[MS0] InAl₄P₂As₃ (space group I4̄m2), zinc substitutional on indium, 1 of 5 replaced (remark: doubtful): net spin moment of the cell = 0.337 μB, largest spin moment on one atom = 0.020 μB
[DFT-PBEsol] CaSn2O4 (space group Imma), As substituting for Sn (2-fold site), 8.33% As: net spin moment of the cell = 1 μB, largest spin moment on one atom = 0.196 μB
[r2SCAN+D4] Ga3Al4BN8 (space group Cm), neutral B interstitial, 48-atom cell: net spin moment of the cell = 1 μB, largest spin moment on one atom = 0.282 μB
[DFT-PBEsol] Ca3SbBr3 (space group Pm-3m), neutral Sb interstitial, 28-atom cell (remark: doubtful: the moment doesn't fit the electron count, so bands are partly filled on this k-mesh): net spin moment of the cell = 0.852 μB, largest spin moment on one atom = 0.187 μB
[WC] L10 manganese aluminum, cadmium substitutional on aluminum, 1 of 16 replaced (remark: doubtful): net spin moment of the cell = 39.63 μB
[N12] Ga₂S₂Te (space group I4₁md), titanium substitutional on gallium, 1 of 12 replaced: net spin moment of the cell = 1.001 μB, largest spin moment on one atom = 0.749 μB
[LAK] CrAl (space group Fd-3m), Mn substituting for Cr, 1 in 16 (remark: doubtful: the moment doesn't fit the electron count, so bands are partly filled on this k-mesh): net spin moment of the cell = 0.805 μB, largest spin moment on one atom = 3.507 μB
[DFT-PBEsol] barium zirconium oxide (space group I4/mcm), calcium substitutional on zirconium, with 12.5% calcium (remark: doubtful: the moment doesn't fit the electron count, so bands are partly filled on this k-mesh): net spin moment of the cell = 1.627 μB, largest spin moment on one atom = 0.188 μB
[DFT-r2SCAN] MgCd₂HgTe₄ (space group I4̄), arsenic substitutional on tellurium, 1 of 16 replaced (remark: doubtful): net spin moment of the cell = 0.250 μB, largest spin moment on one atom = 0.060 μB
[HSE06+D3(BJ)] InGaSe₂ (space group Pmm2), lead substitutional on gallium (site 2 of 2), 1 of 8 replaced (remark: doubtful): net spin moment of the cell = 0.000 μB, largest spin moment on one atom = 0.000 μB
[r2SCAN+D3(BJ)-ATM] InGa₇Te₃Se₅ (space group P3m1), tin substitutional on gallium (site 3 of 7), 1 of 21 replaced (remark: doubtful): net spin moment of the cell = 0.309 μB, largest spin moment on one atom = 0.055 μB
[DFT-r2SCAN] ε-molybdic anhydride, bismuth substitutional on molybdenum, with 25% bismuth: net spin moment of the cell = 1 μB
[BEEF-vdW] wurtzite GaAs (space group P63mc), Pd substituting for Ga, 1 in 18 (remark: doubtful): net spin moment of the cell = 0.349 μB, largest spin moment on one atom = 0.094 μB
[PBEsol+SOC] Li₄WO₅ (space group P1̄), cobalt substitutional on lithium (site 2 of 5), 1 of 16 replaced: net spin moment of the cell = 2.004 μB, largest spin moment on one atom = 2.046 μB, largest orbital moment on one atom, in size = 0.120 μB
[DFT-r2SCAN] HfS₂Cl₂, tellurium substitutional on chlorine in a sheet, 1 of 12 replaced: net spin moment of the cell = 1 μB, largest spin moment on one atom = 0.451 μB
[DFT-PBEsol] fergusonite gadolinium orthoniobate: net spin moment of the cell = 28 μB, largest spin moment on one atom = 6.874 μB